Calculated properties

Sn substituting for Co at the Σ11 (113)[1-10] symmetric tilt grain boundary in fluorite CoSi2, substituting on the most compressed Co site, one solute atom per 0.94 nm² by DFT-r2SCAN (remark: not checked against measurements) -> E_seg vs. substitutional solute in bulk CoSi₂ (E_seg < 0: segregation favored) 1.73 eV
Mn substituting for Co at the coincidence interface of Si-terminated CoSi2(111) with N-terminated wurtzite AlN(000-1), one solute atom per 1.10 nm², matched at 9:13 surface cells, rotated by 13.9°, AlN strained by 0.7% and 0.7% by DFT-PBEsol (remark: not checked against measurements; an idealized interface, with no sites tried inside the AlN) -> ΔE_seg for the lowest-energy segregation site, bulk CoSi₂ substitutional reference (negative = attractive) -1.07 eV
Mg replacing Si at the coincidence-lattice interface between Si-terminated CoSi₂(111) and N-terminated TaN(0001) in the WC structure, one solute atom per 0.86 nm², matched at 7:12 surface cells, rotated by 10.9°, TaN strained by -2.2% and -2.2% by DFT-r2SCAN (remark: not checked against measurements; an idealized interface, with no sites tried inside the TaN; a lower structure may exist; the clean interface may be only metastable) -> ΔE_seg for the lowest-energy segregation site, bulk CoSi₂ substitutional reference (negative = attractive) -1.30 eV